DFT results

compound, symmetry, functional, shear modulus [GPa], E-modulus [GPa]
Cd4MnFe4Al6S20, "I-42m, no. 121", r²SCAN, 20, 52